DFT results

- monoclinic MoW4Al [C2/m, #12]: DFT-PBEsol N(E) within ~0.4 eV of EF 0.576 states/eV per atom, polycrystalline shear modulus in the Voigt-Reuss-Hill approximation 120.0 GPa, Young's modulus (Voigt–Reuss–Hill average) 312.7 GPa, highest Γ-point phonon frequency of the simulation cell 326.2 1/cm, alloy formation enthalpy from the C2/m parent compounds Mo5Al and W5Al 20.50 meV per atom, Poisson's ratio νH in the Hill approximation 0.303
- MgY3O [C2/m], C substituting for O, 1 in 7: DFT-PBEsol N(E) within ~0.4 eV of EF 0.785 states/eV per atom
- tetragonal ZrCuGeAs [P4/nmm, #129], point defect Si_Ge, x_Si = 12.5%: MS0 N(E) within ~0.4 eV of EF 0.173 states/eV per atom
- monoclinic Mg3IrZn8 [Cm, #8], neutral point defect V_Zn (site 2 of 4), 36 atoms/cell: DFT-PBEsol N(E) within ~0.4 eV of EF 0.219 states/eV per atom
- tetragonal W3Mo5 [P4mm, #99], neutral point defect H_i, 32 atoms/cell: r2SCAN+SOC N(E) within ~0.4 eV of EF 0.557 states/eV per atom
- HfNbZn2 [P4/mmm], neutral Zn vacancy, 32-atom cell: mBEEF N(E) within ~0.4 eV of EF 0.665 states/eV per atom
- tetragonal Ag9Zn2Ga [P4/mmm, #123]: HISS N(E) within ~0.4 eV of EF 0.238 states/eV per atom
- hexagonal LuIr3B2 [P6/mmm, #191]: r2SCAN+SOC N(E) within ~0.4 eV of EF 0.312 states/eV per atom
- trigonal Mg3TiZn8 [P3m1, #156], point defect Sn_Mg (next to 4 Mg and 12 Zn), 1 in every 9 substituted: MS1 N(E) within ~0.4 eV of EF 0.470 states/eV per atom
- tetragonal RuPt4Cu2Al [P4/mmm, #123], neutral point defect V_Cu (next to 8 Pt and 4 Ru), 32 atoms/cell: hybrid DFT (HSE06) N(E) within ~0.4 eV of EF 0.551 states/eV per atom
- BaNbAs [P4/nmm]: DFT (r2SCAN) N(E) within ~0.4 eV of EF 0.410 states/eV per atom
- trigonal Ta6CoSn2 [P31m, #157]: hybrid DFT (HSE06) N(E) within ~0.4 eV of EF 0.421 states/eV per atom
- tetragonal VAgGa [P4/nmm, #129], point defect Ta_V, 1 in every 8 substituted: r2SCAN+rVV10 N(E) within ~0.4 eV of EF 0.451 states/eV per atom
- tetragonal Hf3ZrC4 [P4/mmm, #123], neutral point defect V_C (next to 5 Hf and 1 Zr), 32 atoms/cell: DFT-PBEsol N(E) within ~0.4 eV of EF 0.195 states/eV per atom
- CoPd2Ni9 [P4/mmm], neutral Pd-on-Ni antisite (site 2 of 4), 48-atom cell: DFT (r2SCAN) N(E) within ~0.4 eV of EF 1.100 states/eV per atom, spin polarisation in the vicinity of the Fermi level -73.97 %, cell spin magnetic moment 38.63 μ_B, largest on-site spin moment 2.109 μ_B
- orthorhombic Pd3Ag13 [Amm2, #38], point defect Au_Ag (site 4 of 7), 1 in every 26 substituted: BEEF-vdW N(E) within ~0.4 eV of EF 0.259 states/eV per atom
- hexagonal Nb4NiInC2 [P-6m2, #187], neutral point defect O_i, 32 atoms/cell: HISS N(E) within ~0.4 eV of EF 0.345 states/eV per atom
- tetragonal Mn2NiGe [P4/mmm, #123], neutral point defect Mn_Ge, 32 atoms/cell: DFT-PBEsol (remark: doubtful) N(E) within ~0.4 eV of EF 0.896 states/eV per atom, spin polarisation in the vicinity of the Fermi level 0.02 %, cell spin magnetic moment 33.22 μ_B, largest on-site spin moment 2.354 μ_B
- MgAu6Ag [P-6m2]: DFT-PBEsol N(E) within ~0.4 eV of EF 0.308 states/eV per atom
- tetragonal Ti3Ag4 [I4/mmm, #139]: DFT (r2SCAN) N(E) within ~0.4 eV of EF 0.558 states/eV per atom, spin polarisation in the vicinity of the Fermi level 5.80 %, largest on-site spin moment 0.746 μ_B
- Mo2Al2B7C [P1], middle pair: HISS N(E) within ~0.4 eV of EF 0.174 states/eV per atom
- orthorhombic Ti2Zn5Si [Pbam, #55]: hybrid DFT (HSE06) N(E) within ~0.4 eV of EF 0.301 states/eV per atom
- orthorhombic Cr5Al6 [Immm, #71]: mBEEF (remark: not the ground state) N(E) within ~0.4 eV of EF 0.406 states/eV per atom, spin polarisation in the vicinity of the Fermi level -12.27 %, largest on-site spin moment 3.154 μ_B
- hexagonal Ti6SiC2 [P-6, #174]: MS-PBEl N(E) within ~0.4 eV of EF 0.594 states/eV per atom, alloy formation enthalpy from the P-62m parent compounds Ti2Si and Ti2C -23.39 meV per atom
- trigonal Au3In3BiSb2 [P3m1, #156]: hybrid DFT (HSE06) (remark: doubtful) N(E) within ~0.4 eV of EF 0.376 states/eV per atom
- orthorhombic Sc14HfTi [Amm2, #38], neutral point defect Ti_i, 32 atoms/cell: r2SCAN+SOC N(E) within ~0.4 eV of EF 1.395 states/eV per atom
- tetragonal Ni2RhAl4 [I4/mmm, #139]: hybrid DFT (HSE06) N(E) within ~0.4 eV of EF 0.502 states/eV per atom
- Ir2ZnGa [Fm-3m], Cd substituting for Ga, 1 in 8: AM05 N(E) within ~0.4 eV of EF 0.374 states/eV per atom
- ThSi2-type Si2Y, Mn dopant on an Y site, 1-in-10 replacement: DFT (r2SCAN) N(E) within ~0.4 eV of EF 0.422 states/eV per atom, spin polarisation in the vicinity of the Fermi level -3.28 %, cell spin magnetic moment 4.052 μ_B, largest on-site spin moment 3.821 μ_B
- tetragonal Mg2Pd9Au [P4/mmm, #123], point defect Ni_Au, 1 in every 4 substituted: DFT (r2SCAN) N(E) within ~0.4 eV of EF 0.827 states/eV per atom, spin polarisation in the vicinity of the Fermi level -8.28 %, largest on-site spin moment 1.161 μ_B
- tetragonal LaRu2Sb2 [P4/nmm, #129], neutral point defect V_La, 30 atoms/cell: r2SCAN+SOC N(E) within ~0.4 eV of EF 0.612 states/eV per atom
- Ti5TaIr2 [P-4m2], neutral Ti vacancy (site 2 of 2), 32-atom cell: vdW-DF-cx N(E) within ~0.4 eV of EF 1.155 states/eV per atom